DFT results

Task: estimate the r2SCAN+U result for CsYPuBr6 (P-31c).
Answer: shortest Y–Br bond length 2.81 Å, shortest Pu–Br bond length 3.02 Å and shortest Cs–Br bond length 3.65 Å

Task: estimate the r2SCAN+U result for Pu2Br2F3 (C2/m).
Answer: volume 20.1 Å³ per atom

Task: estimate the r2SCAN+rVV10 result for BaScBi3 (Pbcm).
Answer: average Bader volume of Ba 29.7 Å³, average Bader volume of Sc 12.9 Å³ and average Bader volume of Bi 41.8 Å³

Task: estimate the DFT-r2SCAN result for La3Al2Sn3 (Cmcm).
Answer: shortest Al–Sn bond length 2.77 Å, shortest La–Sn bond length 3.31 Å and shortest La–Al bond length 3.33 Å

Q: What does r2SCAN+rVV10 give for C10H9FN2O4 (P-1)?
A: The electron density-of-states effective mass is 12 mₑ, the conduction-band effective DOS at room temperature is 1.1e+21 cm⁻³, the energy offset of the second conduction band from the first is 0.00 eV, the valence-band hole effective mass is 6.1 mₑ, the hole DOS mass mdh is 5.4 mₑ and the valence band effective density of states Nv at room temperature is 3.2e+20 cm⁻³.

Task: estimate the DFT-r2SCAN result for Y4Ni2InSn4 (C2/m).
Answer: N(EF) 0.39 per eV per atom

Task: estimate the DFT-r2SCAN result for BaPt2SnSb (P21/m).
Answer: R(450 nm) 33 %, R(550 nm) 51 %, R(633 nm) 60 % and R(650 nm) 61 %

Q: What does r2SCAN+rVV10 give for MgCdSe2 (R3m)?
A: The modulus of rigidity (G) is 15.6 GPa, the elastic modulus is 42.5 GPa, the transverse contraction ratio is 0.36, the crystallographic density Dx is 4.50 g/cm3, the B is 52.1 GPa and the Ranganathan–Ostoja-Starzewski anisotropy index is 1.3.

Task: estimate the DFT-r2SCAN result for SmCoSb3 (Pbcm) (remark: 4f levels left out).
Answer: DOS at EF with SOC 0.42 per eV per atom

Task: estimate the DFT-r2SCAN result for Pt4GaSi3 (Pm).
Answer: B0 184 GPa

Q: What does DFT-r2SCAN give for TiW (Amm2)?
A: The color coordinate L* is 77, the CIELAB a* is 3, the CIE 1976 b* coordinate is 2 and the CIELAB chroma is 3.

Task: estimate the DFT-r2SCAN result for elemental iron (Cmcm).
Answer: spectral width of the indefinite-permittivity range 0.00 eV and mean interband ε″ (800–2500 nm) 14

Task: estimate the DFT-r2SCAN result for La2AuAl6Si4 (R-3m).
Answer: color coordinate L* 74, CIELAB a* 0.00, CIE 1976 b* coordinate -1 and CIELAB chroma 1

Task: estimate the r2SCAN+rVV10 result for hexagonal tripotassium bismuthide (P63/mmc).
Answer: effective hole mass parallel to the ab plane 5.8 mₑ and hole effective mass along the c axis 2.6 mₑ

Task: estimate the DFT-r2SCAN result for Cu2Au2In (C2/m).
Answer: DOS at EF with SOC 0.30 per eV per atom

Q: What does r2SCAN+rVV10 give for AuIrTe4 (P2/m)?
A: The volume is 26.5 Å³ per atom.

Q: What does DFT-r2SCAN give for CaAg5Zn2 (Immm)?
A: The partial DOS of Ca 3d states at EF per eV and Ca atom is 0.59, the partial DOS of Ag 4d states at EF per eV and Ag atom is 0.038 and the partial DOS of Zn 3d states at EF per eV and Zn atom is 0.005.

Task: estimate the r2SCAN+U shifted to the HSE06 gap result for MnInZrF7 (Cmcm).
Answer: zero-frequency electronic refractive index 1.67, high-frequency dielectric constant 2.78, index of refraction at 589 nm 1.70, birefringence Δn at long wavelengths 0.015, birefringence at a wavelength of 589 nm 0.018 and reciprocal dispersive power 31

Q: What does DFT-r2SCAN give for Cs3LaF7 (Cm)?
A: The energy spacing ΔE between the α- and β-spin valence-band tops is 0.01 eV.

Task: estimate the r2SCAN+U result for YbMnF7 (P21).
Answer: abs(m_spin) on Yb (SOC) 0.89 μB, abs(m_spin) on Mn (SOC) 2.47 μB and total spin magnetic moment with spin-orbit coupling 2.08 μB per formula unit

Task: estimate the DFT-r2SCAN result for NaPrCu2F8 (I422).
Answer: volume 13.1 Å³ per atom

Task: estimate the DFT-HSE06 result for KPtH2Cl8 (P-1).
Answer: calculated energy band gap 1.61 eV

Q: What does r2SCAN+rVV10 give for Ba2Sb2S5 (Ima2)?
A: The energy above hull (E_hull) is 104 meV per atom, the cohesive energy per atom is 4.07 eV/atom, the crystallographic density Dx is 4.20 g/cm3 and the E_form (SOC) is -1.245 eV/atom.

Q: What does r2SCAN+rVV10 give for RbLi2(NH2)3 (Cmcm)?
A: The electron effective mass along [001] is 0.42 mₑ, the electron effective mass along the a axis is 0.50 mₑ and the electron effective mass along [010] is 0.57 mₑ.

Q: What does DFT-r2SCAN give for FeIr4Zn2Sn (P4/mmm)?
A: The shortest Fe–Ir bond length is 2.62 Å, the shortest Ir–Zn bond length is 2.62 Å and the shortest Ir–Sn bond length is 2.68 Å.

Task: estimate the DFT-r2SCAN result for Sc2MgIn5 (Pbam).
Answer: average Bader volume of Sc 13.3 Å³, average Bader volume of Mg 7.5 Å³ and average Bader volume of In 28.6 Å³

Q: What does DFT-r2SCAN give for YCrFeSi2 (I-4m2) (remark: metallic, and in good metals electrons carry most of the heat)?
A: The B/G ratio is 1.56, the longitudinal sound velocity is 6.74 km/s, the transverse sound velocity is 3.96 km/s, the mean acoustic wave velocity is 4.39 km/s, the Debye temperature is 520 K and the minimum lattice thermal conductivity κ_min is 1.3 W m-1 K-1.

Task: estimate the DFT-r2SCAN result for GdAg3P2S8 (C2/c).
Answer: magnetic moment 0.50 Bohr magnetons per atom

Task: estimate the r2SCAN+rVV10 shifted to the HSE06 gap result for Rb3PdO2 (Pnnm).
Answer: zero-frequency electronic refractive index 1.93, high-frequency dielectric constant 3.74, index of refraction at 589 nm 1.82, birefringence Δn at long wavelengths 0.091, birefringence at a wavelength of 589 nm 0.314 and threshold energy for direct absorption of 1 per micrometer 1.89 eV

Task: estimate the r2SCAN + SOC result for C5H9Br4FeN2 (P21).
Answer: MAE per unit volume 0.047 MJ/m³ and magnetocrystalline energy 0.089 meV per magnetic atom

Q: What does r2SCAN+rVV10 give for NaTl5Cl6 (C2/m)?
A: The average Bader volume of Na is 9.6 Å³, the average Bader volume of Tl is 31.5 Å³ and the average Bader volume of Cl is 32.2 Å³.

Q: What does r2SCAN+rVV10 shifted to the HSE06 gap give for W3Te4Se2 (P-6m2)?
A: The calculated blueshift of the absorption onset from the bandgap is 0.75 eV, the threshold energy for direct absorption of 10 per micrometer is 1.79 eV, the direct optical absorption coefficient α at λ = 589 nm is 21 per μm and the theoretical maximum power conversion efficiency of a 0.5 μm thick solar cell from direct absorption is 12.4 %.